We ran DFT-r2SCAN on Rh2SrB2 (space group Fddd, #70) and found that its Rh 4d orbital occupancy per atom is 8.2, its centre of gravity of the occupied Rh 4d states with respect to the Fermi energy is -3.52 eV, its B 2p orbital occupancy per atom is 2.4 and its centre of gravity of the occupied B 2p states with respect to the Fermi energy is -3.65 eV.

When Ga4In9Sc11 (space group Cmmm, #65) is calculated with DFT-r2SCAN, the Sc 3d orbital occupancy per atom is 1.9, the centre of gravity of the occupied Sc 3d states with respect to the Fermi energy is -1.66 eV, the In 5s orbital occupancy per atom is 1.1, the centre of gravity of the occupied In 5s states with respect to the Fermi energy is -6.12 eV, the In 5p orbital occupancy per atom is 2.3 and the centre of gravity of the occupied In 5p states with respect to the Fermi energy is -2.87 eV.